| Formula | Symmetry | Method | Result |
|---|---|---|---|
| Pd<sub>5</sub>Au<sub>4</sub>In | P4/mmm, no. 123 | r2SCAN | mean Bader basin volume V<sub>Bader</sub> of Pd 15.7 Å3; mean Bader basin volume V<sub>Bader</sub> of Au 17.8 Å3; mean Bader basin volume V<sub>Bader</sub> of In 14.8 Å3 |
| Rb<sub>2</sub>CeCuF<sub>8</sub> | P-1, no. 2 | r²SCAN+U | J<sub>s</sub> 0.059 T |